Computed values

PW6B95-D3(BJ)//ωB97X-D3(BJ) predicts that the gas-phase protolysis TaH2Cp2(OH) + H2O → TaHCp2(OH)2 + H2 (remark: the same calculation in ωB97M-V missed its lab check on activation energies; part of the path wasn't followed, so the barrier may be higher) has an enthalpic barrier at 298 K from infinitely separated reactants along the singlet reaction path of 98.5 kJ mol⁻¹.

HSE06 predicts that fluorine at the carbon position next to vanadium at the silicon position in 4H-SiC (4H polytype, charge +3, spin 1/2, on the quasi-cubic site of C and the quasi-cubic site of Si, about C1 symmetry, nucleus: Si with 4 C at 1.85 to 1.95 Å and 1 V at 2.58 Å, 2.58 Å from the atom with the most spin) (remark: the isotropic part lacks core polarization) has a ²⁹Si isotropic hyperfine coupling constant of -14.1 MHz and an anisotropic ²⁹Si hyperfine constant b (A∥ = a + 2b) of 0.49 MHz.